Within DFT (r2SCAN), Na2Cu(AsO4)(CO3) [P21/m, no. 11] is found to have a ⟨V_Bader⟩(Na) of 8.5 Å³, a ⟨V_Bader⟩(Cu) of 8.3 Å³, a ⟨V_Bader⟩(C) of 3.3 Å³, a ⟨V_Bader⟩(As) of 7.8 Å³ and a ⟨V_Bader⟩(O) of 16.1 Å³.
SrCu2Sb2 [I4/mmm] was studied in DFT (r2SCAN), where its Cu 3d orbital occupancy per atom equals 9.8, its DOS-weighted average of E − EF over occupied Cu 3d states equals -3.40 eV, its Sb 5s orbital occupancy per atom equals 1.7, its DOS-weighted average of E − EF over occupied Sb 5s states equals -10.04 eV, its Sb 5p orbital occupancy per atom equals 4.2 and its DOS-weighted average of E − EF over occupied Sb 5p states equals -3.49 eV.